First-principles data

Q: What does LAK on r2SCAN geometries give for an O atom (bonded to 2 In and 1 Ga; 2.92 Å from the defect) at interstitial H (charge -1; as H on metal; nearest metals In at 1.8 Å, Ga at 2.3 Å, Ga at 2.9 Å, In at 3.0 Å and Ga at 3.2 Å) in amorphous In-Ga oxide (In:Ga = 1:1) (remark: such values missed their lab check; a learned potential made the glass; usually not the lowest form at this charge)?
A: The oxygen-17 quadrupolar coupling C_Q is 4.47 MHz.

Task: estimate the HSE06 on r2SCAN geometries result for an O atom (bonded to 2 In and 1 Ga; 3.91 Å from the defect) at interstitial H (charge -1; as H on metal; nearest metals Zn at 1.6 Å, Ga at 1.8 Å, In at 3.0 Å, In at 3.2 Å and Zn at 3.3 Å) in non-crystalline In–Ga–Zn oxide with [In]:[Ga]:[Zn] = 2:1:1 (remark: such values missed their lab check; a learned potential made the glass; usually not the lowest form at this charge).
Answer: oxygen-17 quadrupolar coupling C_Q 5.60 MHz

Task: estimate the r2SCAN result for an O atom (bonded to 1 In, 1 Ga and 1 Zn; 2.81 Å from the defect) at interstitial H (charge +1; as a hydroxyl; nearest metals Zn at 2.5 Å, Zn at 2.6 Å, In at 2.8 Å, Zn at 2.8 Å and Zn at 2.9 Å) in non-crystalline In–Ga–Zn oxide with [In]:[Ga]:[Zn] = 1:1:2 (remark: such values missed their lab check; a learned potential made the glass).
Answer: oxygen-17 quadrupolar coupling C_Q 6.17 MHz and electric-field-gradient (EFG) asymmetry η 0.57

Q: What does LAK on r2SCAN geometries give for an O atom (bonded to 2 In and 1 Ga; 3.69 Å from the defect) at interstitial H (charge -1; as a hydroxyl; nearest metals Zn at 2.4 Å, Zn at 2.6 Å, In at 2.8 Å, Zn at 3.2 Å and In at 3.3 Å) in low-density a-InGaZnO4 (ρ = 5.53 g/cm³) (remark: such values missed their lab check; a learned potential made the glass; metals trap two of the electrons, and in HSE06 such forms are almost never as stable as charge +1)?
A: The oxygen-17 quadrupolar coupling C_Q is 5.31 MHz.

Q: What does r2SCAN with semicore states give for an O atom (bonded to 4 In at 2.13 to 2.29 Å) (the higher in coupling of 2 such) in non-crystalline In–Ga–Zn oxide with [In]:[Ga]:[Zn] = 4:1:1 (defect-free, melt-quenched sample 4) (remark: such values missed their lab check; a learned potential made the glass)?
A: The oxygen-17 quadrupolar coupling C_Q is 1.16 MHz.

Q: What does r2SCAN give for an O atom (bonded to 1 In, 1 Ga and 2 Zn; 3.85 Å from the defect) at interstitial H (charge -1; as a hydroxyl; nearest metals Zn at 2.6 Å, In at 2.7 Å, In at 2.7 Å, In at 2.8 Å and Zn at 3.0 Å) in amorphous In-Ga-Zn oxide (In:Ga:Zn = 2:1:2) (remark: such values missed their lab check; a learned potential made the glass; metals trap two of the electrons, and in HSE06 such forms are almost never as stable as charge +1; includes a lasting rearrangement of the glass)?
A: The oxygen-17 quadrupolar coupling C_Q is -2.37 MHz and the electric-field-gradient (EFG) asymmetry η is 0.86.

Task: estimate the LAK on r2SCAN geometries result for an O atom (bonded to 1 Ga and 3 Zn; 3.37 Å from the defect) at interstitial H (charge -1; as a hydroxyl; nearest metals Ga at 2.4 Å, Zn at 2.6 Å, In at 2.9 Å, Zn at 3.0 Å and Zn at 3.0 Å) in non-crystalline In–Ga–Zn oxide with [In]:[Ga]:[Zn] = 1:3:2 (remark: such values missed their lab check; a learned potential made the glass; metals trap two of the electrons, and in HSE06 such forms are almost never as stable as charge +1; includes a lasting rearrangement of the glass; the sign means little, as η is near 1).
Answer: oxygen-17 quadrupolar coupling C_Q -3.44 MHz

Task: estimate the r2SCAN result for an O atom (bonded to 3 Ga; 3.47 Å from the defect) at an O vacancy (charge 0; the missing O was bonded to 3 Ga; nearest metals Ga at 1.5 Å, Ga at 1.7 Å, Ga at 2.0 Å, Ga at 2.8 Å and Ga at 3.1 Å) in amorphous Ga2O3 (remark: such values missed their lab check; a learned potential made the glass).
Answer: oxygen-17 quadrupolar coupling C_Q -4.37 MHz and electric-field-gradient (EFG) asymmetry η 0.64

Q: What does LAK on r2SCAN geometries give for an O atom (bonded to 2 In and 2 Zn; 3.63 Å from the defect) at an O vacancy (charge +2; the missing O was bonded to 2 In, 1 Ga and 1 Zn; nearest metals Zn at 2.0 Å, In at 2.3 Å, In at 2.4 Å, Ga at 2.5 Å and Ga at 2.7 Å) in amorphous In-Ga-Zn oxide (In:Ga:Zn = 4:2:3) (remark: such values missed their lab check; a learned potential made the glass; the sign means little, as η is near 1)?
A: The oxygen-17 quadrupolar coupling C_Q is -2.78 MHz.

Q: What does LAK on r2SCAN geometries give for an O atom (bonded to 1 In, 1 Ga and 1 Zn; 3.27 Å from the defect) at interstitial H (charge -1; as a hydroxyl; nearest metals Zn at 2.5 Å, In at 2.7 Å, Zn at 2.7 Å, In at 3.0 Å and Ga at 3.1 Å) in non-crystalline In–Ga–Zn oxide with [In]:[Ga]:[Zn] = 2:2:1 (remark: such values missed their lab check; a learned potential made the glass; metals trap two of the electrons, and in HSE06 such forms are almost never as stable as charge +1)?
A: The oxygen-17 quadrupolar coupling C_Q is 2.66 MHz.

Q: What does HSE06 on r2SCAN geometries give for an O atom (neighbours Ga at 1.92 Å (which has 3 O), In at 2.13 Å (6 O), In at 2.16 Å (5 O); 3.0 Å from the defect) at an O vacancy (charge 0; the missing O was bonded to 3 In and 1 Ga; nearest metals Ga at 1.4 Å, In at 1.8 Å, In at 2.3 Å, In at 2.9 Å and Ga at 3.7 Å) in non-crystalline In–Ga–Zn oxide with [In]:[Ga]:[Zn] = 3:2:1 (remark: such values missed their lab check; a learned potential made the glass; the structure isn't a minimum in HSE06)?
A: The oxygen-17 quadrupolar coupling C_Q is 2.88 MHz and the electric-field-gradient (EFG) asymmetry η is 0.65.

Q: What does r2SCAN give for an O atom (bonded to 1 In and 3 Zn; 2.67 Å from the defect) at interstitial H (charge +1; as a hydroxyl; nearest metals Zn at 2.5 Å, In at 2.5 Å, Ga at 2.6 Å, Zn at 2.7 Å and Zn at 3.0 Å) in non-crystalline In–Ga–Zn oxide with [In]:[Ga]:[Zn] = 5:1:6 (remark: such values missed their lab check; a learned potential made the glass; includes a lasting rearrangement of the glass; the sign means little, as η is near 1)?
A: The oxygen-17 quadrupolar coupling C_Q is 2.25 MHz and the electric-field-gradient (EFG) asymmetry η is 0.94.